## AgAlS2(101)/InP(110) heterostructure
r2SCAN+rVV10 with HSE06 band edges results
barrier height for holes going from the film to the substrate: -0.573 eV
barrier height for electrons going from the substrate to the film: 1.24 eV

## Fe(110) contact to MoSe2 monolayer
r2SCAN+rVV10 with HSE06 band edges results
remark: this method failed a lab check: a barrier's change between two contacts, against spectra
n-type Schottky barrier height: 0.776 eV
p-type Schottky barrier height: 1.03 eV

## InGaAs2(001) [zincblende (100)] with a SnF4(001) overlayer
r2SCAN+rVV10 results
ideal work of separation (W_sep): 0.580 J/m²
shortest nearest-neighbor distance across the interface: 2.34 Å
interfacial dipole energy: 2.46 eV

## P6/mmm NbB2(10-11) on Pm-3m Ca3SnO(110)
r2SCAN+rVV10 results
shortest nearest-neighbor distance across the interface: 2.59 Å
interfacial dipole energy: 2.08 eV

## Cu(001)/YVO4(110)
r2SCAN+rVV10 with HSE06 band edges results
n-type Schottky barrier height: 0.348 eV

## P42/mnm MgF2(100) on I-42d CuPN2(101)
r2SCAN+rVV10 with HSE06 band edges results
barrier height for holes going from the film to the substrate: -4.69 eV
barrier height for electrons going from the substrate to the film: 1.65 eV

## SiO2(100) (P41212)/PbZrO3(100) heterostructure
r2SCAN+rVV10 with HSE06 band edges results
barrier height for holes going from the film to the substrate: -3.80 eV
barrier height for electrons going from the substrate to the film: 0.224 eV

## Pnma PtGe(011) on Pna21 BeSiN2(100)
r2SCAN+rVV10 results
shortest nearest-neighbor distance across the interface: 1.90 Å
interfacial dipole energy: 0.0551 eV